DFT results

Crystal & Space group & Theory & Formation energy [eV per atom] \\
\hline
BaLaNbVO6 & R-3 & HSE & -3.1 \\
Ni3GeS5 & P6_3mc & r2SCAN+rVV10 & -0.4 \\
Lu4Cu4O9 & P21/m & r2SCAN+U & -2.6 \\
YCrMoN4 & Pc & r²SCAN & -0.9 \\